{"compound": "orthorhombic TaPt2", "space_group": "Cmcm", "system": "uniaxial strain ε = -1.5% along [100]", "method": "GGA-PBEsol", "remark": "without LO-TO splitting", "highest-frequency Γ mode without LO–TO splitting [1/cm]": 189}
{"compound": "antiperovskite Gd3AlC", "method": "PBEsol+SOC", "average DOS within approximately ±0.2 eV of the Fermi level [states/eV per atom]": 0.536, "max. atomic spin moment ms [μB]": 6.785, "highest atom-resolved orbital moment mL in absolute value [μB]": 0.027}
{"compound": "tetragonal WPd3", "space_group": "I4/mmm", "system": "uniaxial strain ε = -1% along [110]", "method": "HSE06 hybrid DFT", "average DOS within approximately ±0.2 eV of the Fermi level [states/eV per atom]": 0.478, "mean magnitude of the group velocity on the Fermi surface [10⁵ m/s]": 5.392, "strain energy Es [meV per atom]": 1.393, "uniaxial tensile stress (negative in compression) [GPa]": -3.139}
{"compound": "monoclinic In2CuGa3O6", "space_group": "C2/m", "system": "+3% isotropic strain within the (001) plane", "method": "GGA-PBEsol", "mean atomic volume [Å^3/atom]": 12.7}
{"compound": "tetragonal Y2ZrO3", "space_group": "I4/mmm", "method": "r2SCAN meta-GGA", "mean atomic volume [Å^3/atom]": 13.3}
{"compound": "ZnCdSn2P3As", "space_group": "P1", "system": "+2% biaxial strain in the (001) plane, other dimensions held", "method": "GGA-PBEsol", "strain energy Es [meV per atom]": 8.378, "average of the two in-plane principal stresses (tension taken as positive) [GPa]": 2.644}
{"compound": "monoclinic AgAlSO5", "space_group": "C2/c", "method": "MACE-MPA-0 (machine-learned potential)", "Voigt–Reuss–Hill shear modulus [GPa]": 19.62, "VRH Young's modulus [GPa]": 54.15, "Poisson's ratio from the Hill-averaged bulk and shear moduli": 0.380, "longitudinal sound speed in the polycrystalline material [km s⁻¹]": 4.849, "isotropic aggregate VS [km s⁻¹]": 2.134, "ΘD (elastic) [K]": 314.2}
{"compound": "orthorhombic ordered Ba0.5Sr0.25Ca0.25", "space_group": "Cmm2", "method": "GGA-PBEsol", "bulk elastic modulus [GPa]": 11}